## halite-type Al₀.₇₅Sc₀.₂₅N with boron replacing 4.17% of the host cations, zero external stress, random alloy modelled by one Al₃₄Sc₁₂B₂N₄₈ SQS
HSE06 on r2SCAN+rVV10 geometries results
remark: not checked against measurements
valence band edge relative to the wurtzite VBM, with levels aligned at the anions: 0.93 eV
LUMO level relative to the wurtzite phase's LUMO, aligned at the anions: -0.61 eV

## GaN in the NaCl (B1) structure containing 33.3% magnesium and 16.7% niobium on the metal sites, zero external stress, random alloy modelled by one Ga₂₄Mg₁₆Nb₈N₄₈ SQS
HSE06 on r2SCAN+rVV10 geometries results
remark: not checked against measurements
valence band edge relative to the wurtzite VBM, with levels aligned at the anions: -0.40 eV
LUMO level relative to the wurtzite phase's LUMO, aligned at the anions: -0.43 eV

## Ge-doped rocksalt Al₀.₇₅Sc₀.₂₅N with Ge on 18.8% of cation sites and charge-compensating cation vacancies on 6.25%, zero external stress, random alloy modelled by one Al₂₄Sc₁₂Ge₉N₄₈ SQS
HSE06 on r2SCAN+rVV10 geometries results
remark: not checked against measurements
valence band edge relative to the wurtzite VBM, with levels aligned at the anions: 0.23 eV
LUMO level relative to the wurtzite phase's LUMO, aligned at the anions: -0.45 eV

## Al₀.₇₅Sc₀.₂₅N constrained to the flat-layered hexagonal structure and containing 6.25% Mg on a cation basis plus compensating V_N on 2.08% of the N sublattice, zero external stress, random alloy modelled by one Al₃₃Sc₁₂Mg₃N₄₇ SQS
HSE06 on r2SCAN+rVV10 geometries results
remark: not checked against measurements
valence band edge relative to the wurtzite VBM, with levels aligned at the anions: 0.99 eV
LUMO level relative to the wurtzite phase's LUMO, aligned at the anions: 0.10 eV

## zinc blende AlN with compensating cation and N vacancies on 4.17% and 4.17% of their respective sites, relaxed lattice, Al₄₆N₄₆ simulation cell
HSE06 on r2SCAN+rVV10 geometries results
remark: not checked against measurements
valence band edge relative to the wurtzite VBM, with levels aligned at the anions: 0.52 eV
LUMO level relative to the wurtzite phase's LUMO, aligned at the anions: -0.65 eV

## Lu-doped layered hexagonal Al₀.₈₃Sc₀.₁₇N (12.5% of cation sites, layers held flat), zero external stress, random alloy modelled by one Al₃₄Sc₈Lu₆N₄₈ SQS
HSE06 on r2SCAN+rVV10 geometries results
remark: not checked against measurements
valence band edge relative to the wurtzite VBM, with levels aligned at the anions: 1.34 eV
LUMO level relative to the wurtzite phase's LUMO, aligned at the anions: -0.38 eV

## layered hexagonal AlN alloyed with Zn and Ta (8.33% and 4.17% of the cation sublattice, respectively), flat layers imposed, zero external stress, random alloy modelled by one Al₄₂Zn₄Ta₂N₄₈ SQS
HSE06 on r2SCAN+rVV10 geometries results
remark: not checked against measurements
valence band edge relative to the wurtzite VBM, with levels aligned at the anions: 0.84 eV
LUMO level relative to the wurtzite phase's LUMO, aligned at the anions: -0.32 eV

## Er-doped layered hexagonal GaN (8.33% of cation sites, layers held flat), zero external stress, random alloy modelled by one Ga₄₄Er₄N₄₈ SQS
HSE06 on r2SCAN+rVV10 geometries results
remark: not checked against measurements; 4f levels left out
valence band edge relative to the wurtzite VBM, with levels aligned at the anions: 0.62 eV
LUMO level relative to the wurtzite phase's LUMO, aligned at the anions: -0.04 eV

## rock salt GaN with Zn on 16.7% of the cation sites and Si on 16.7% of the cation sites, stress-free, one quasi-random Ga32Zn8Si8N48 cell
HSE06 on r2SCAN+rVV10 geometries results
remark: not checked against measurements
valence band edge relative to the wurtzite VBM, with levels aligned at the anions: -0.05 eV
LUMO level relative to the wurtzite phase's LUMO, aligned at the anions: -0.87 eV

## layered hexagonal AlN alloyed with Ca and Ti (12.5% and 12.5% of the cation sublattice, respectively), flat layers imposed, zero external stress, random alloy modelled by one Al₃₆Ca₆Ti₆N₄₈ SQS
HSE06 on r2SCAN+rVV10 geometries results
remark: not checked against measurements
valence band edge relative to the wurtzite VBM, with levels aligned at the anions: 0.45 eV
LUMO level relative to the wurtzite phase's LUMO, aligned at the anions: 0.13 eV

## B3-type AlN with cation-site occupancies of 16.7% Ca and 16.7% Ti, zero external stress, random alloy modelled by one Al₃₂Ca₈Ti₈N₄₈ SQS
HSE06 on r2SCAN+rVV10 geometries results
remark: not checked against measurements
valence band edge relative to the wurtzite VBM, with levels aligned at the anions: -0.16 eV
LUMO level relative to the wurtzite phase's LUMO, aligned at the anions: -0.07 eV

## layered hexagonal (held flat) GaN with Ca on 8.33% of the cation sites and Ti on 8.33% of the cation sites, stress-free, one quasi-random Ga40Ca4Ti4N48 cell
HSE06 on r2SCAN+rVV10 geometries results
remark: not checked against measurements
valence band edge relative to the wurtzite VBM, with levels aligned at the anions: 0.42 eV
LUMO level relative to the wurtzite phase's LUMO, aligned at the anions: 0.06 eV